Simulation summary

Q: What does r2SCAN-D4//ωB97X-D3(BJ) give for gaseous SbClBr (name: bromochloroantimony) (remark: not checked against measurements)?
A: The vertical ionization energy is 8.24 eV, the adiabatic ionization energy is 8.21 eV and the vertical electron affinity is 1.55 eV.

Task: estimate the transition-state theory on optB88-vdW//r2SCAN+rVV10 result for the reaction SiMe(NMe2)3 → SiMe(NMe2)2* + NMe2* (SiMe(NMe2)3 = tris(dimethylamino)(methyl)silane) on W (110), bare (1.13 nm² cell, gas at 10 Pa) (remark: r2SCAN+rVV10 missed its lab check on sticking probabilities).
Answer: Arrhenius activation energy of the reaction from the adsorbed state (250 °C) 0.05 eV, log10 of the rate constant of the reaction from the adsorbed state in s⁻¹ (250 °C) 11.9, log10 of the reverse rate constant in s⁻¹ (250 °C) -5.6 and log10 of the reaction probability per collision (250 °C) 0.0

Task: estimate the HSE06 on r2SCAN geometries result for an O atom (bonded to 1 In and 2 Ga; 3.12 Å from the defect) at an O vacancy holding one H (charge +1; as H on metal; the missing O was bonded to 2 In and 2 Zn; nearest metals In at 2.0 Å, Zn at 2.2 Å, In at 2.2 Å, Zn at 2.3 Å and Ga at 3.4 Å) in amorphous InGaZnO$_{4}$ with a low mass density of 5.24 g cm⁻³ (remark: such values missed their lab check; a learned potential made the glass).
Answer: quadrupole coupling C_Q of ¹⁷O 5.24 MHz

Task: estimate the RPBE result for silicon nitride (P6$_{3}$/m) (β-Si3N4-type structure, in shear on (01-10) along [2-1-10], other stresses relaxed) (remark: not checked against measurements).
Answer: engineering shear strain at the peak stress 19.2 %